Computed values

CsScS2 (P63/mmc)
functional: PBEsol
CBM effective mass: 0.53 m_e

Pb4Se5Sn (R-3m, #166)
functional: PBEsol
atomic volume: 28.0 A^3/atom

Ag4Pd2Ti (C2/m, #12)
functional: PET-MAD-S 1.6 (machine-learned potential)
atomic volume: 16.4 A^3/atom

Ag3C6HgKN6 (P312, #149)
functional: HLE16
calculated bandgap: 3.83 eV